Computed values

crystal & space group & system & theory & remark & result \\
\hline
Cu2BeSnTe4 & I-42m & - & r²SCAN & - & bulk modulus 53 GPa \\
CaTi2SnO6 & Amm2 & (011) surface & r2SCAN+rVV10 & may be polar & surface energy 1.2 J/m2 \\
sulvanite-type copper tantalum sulfide & - & temperature: 300 & Boltzmann equation in PET-MAD, on a structure that the potential relaxed and DFT didn't & - & share of the lattice thermal conductivity that is tunnelling between modes at 300 K by the Boltzmann equation in a learned potential 2.56 %; share of the heat-carrying phonons' scattering that is by four-phonon collisions at 300 K by the Boltzmann equation in a learned potential 12.2 %; free path beyond which half of the heat is carried at 300 K by the Boltzmann equation in a learned potential 68.3 nm; lattice thermal conductivity along a at 300 K by the Boltzmann equation in a learned potential 4.21 W/(m K); lattice thermal conductivity along b at 300 K by the Boltzmann equation in a learned potential 4.21 W/(m K); lattice thermal conductivity along c at 300 K by the Boltzmann equation in a learned potential 4.21 W/(m K) \\
(11$\bar{1}$)-oriented monoclinic Na$_2$GeSe$_3$ surface & P2$_1$/c, monoclinic & - & r²SCAN & - & surface energy 0.3 J/m2 \\